compound  space group  case  functional  remark  result
Co₂EuSi₂  I4/mmm, #139  (001)-plane biaxial strain: -2%  MACE-MPA-0 (machine-learned potential)  -  ΔE vs. the undeformed cell 8.192 meV atom⁻¹; average in-plane stress (σ_xx + σ_yy)/2 (tensile > 0) -4.149 GPa
ZrCs₂Cl₃I₃  R3m, #160  -  DFT-PBE  doubtful: it includes the strain energy of another functional's geometry  formation energy per atom -1.70 eV atom⁻¹
GaIn₂PAs₂  Imm2, #44  -  PET-OMat-S (machine-learned potential)  -  elastic Debye temperature θ_D 271.6 K
AlGa₂P₃  I-4m2, #119  -  DFT-PBEsol  -  shear sound speed (polycrystalline) 3.766 km s⁻¹; elastic Debye temperature θ_D 457.0 K
NiFe₃P₄  Cm, #8  -  r2SCAN+rVV10  doubtful  magnetic moment 0.24 Bohr magnetons per atom
PtSnTe₄  P2/m, #10  under biaxial strain of -3% in the (010) plane, other dimensions fixed  rev-vdW-DF2  -  ΔE vs. the undeformed cell 21.32 meV atom⁻¹; average in-plane stress (σ_xx + σ_yy)/2 (tensile > 0) -4.531 GPa
Zr₂SrBaO₆  Fm-3m, #225  fixed BaSrTi₂O₆ cell  WC  -  computed energy gap 3.42 eV
SnAgFeSb  Pmn2₁, #31  -  DFT-PBE  -  D(E) averaged from about 0.2 eV below to about 0.2 eV above E_F 0.797 states/eV per atom; spin polarisation near the Fermi level -38.87 %; largest local magnetic moment (spin contribution) 2.244 Bohr magnetons